Within HSE06+D3, KAg₁₁V₄O₁₆ (Pbca) is found to have a calculated band gap of 2.2 eV.
BaB₆ (Pm3̄m) was studied in r2SCANh, where its calculated band gap equals 0.5 eV.